ScCo2B2 (Fddd) / r²SCAN / ρ: 5.57 g cm⁻³ / energy relative to competing phases: 128 meV atom⁻¹ / cohesive energy per atom: 5.58 eV per atom / DOS(EF): 0.48 per eV per atom
CdAl4P4S (No. 160) / r²SCAN / ρ: 2.94 g cm⁻³ / energy relative to competing phases: 8 meV atom⁻¹ / cohesive energy per atom: 3.96 eV per atom
LiGeNbO5 (No. 62) / r²SCAN+rVV10 / ρ: 4.32 g cm⁻³ / energy relative to competing phases: 28 meV atom⁻¹ / cohesive energy per atom: 5.79 eV per atom
SnNb2Te4 (No. 14) / r²SCAN+rVV10 / ρ: 6.91 g cm⁻³ / energy relative to competing phases: -40 meV atom⁻¹ / cohesive energy per atom: 4.38 eV per atom
GdTiMoO6 (No. 11) / r²SCAN+U / ρ: 6.18 g cm⁻³ / energy relative to competing phases: 15 meV atom⁻¹
LuHf3Be4Ge3Si (No. 187) / r²SCAN / ρ: 9.19 g cm⁻³ / energy relative to competing phases: 6 meV atom⁻¹ / cohesive energy per atom: 5.20 eV per atom / DOS(EF): 0.22 per eV per atom
AlVO4 (aluminum vanadate) (No. 2) / r²SCAN / ρ: 4.25 g cm⁻³ / energy relative to competing phases: 58 meV atom⁻¹ / cohesive energy per atom: 6.07 eV per atom
MgPtGe (No. 216) / GGA-PBEsol / ρ: 8.85 g cm⁻³ / energy relative to competing phases: 80 meV atom⁻¹ / DOS(EF): 0.448 per eV per atom
Pb4Lu2O7 (No. 39), NM calculation / r²SCAN / ρ: 8.61 g cm⁻³ / cohesive energy per atom: 5.27 eV per atom
Ba2Pb2ZrO6 (No. 148) / r²SCAN / ρ: 6.19 g cm⁻³ / energy relative to competing phases: 118 meV atom⁻¹ / cohesive energy per atom: 5.46 eV per atom
Au4Al3 (No. 229) / r²SCAN / ρ: 11.97 g cm⁻³ / energy relative to competing phases: 55 meV atom⁻¹ / cohesive energy per atom: 3.82 eV per atom / DOS(EF): 0.24 per eV per atom
Hg2GaTe3I (Cm) / r²SCAN+rVV10 / ρ: 6.63 g cm⁻³ / energy relative to competing phases: 37 meV atom⁻¹ / cohesive energy per atom: 2.21 eV per atom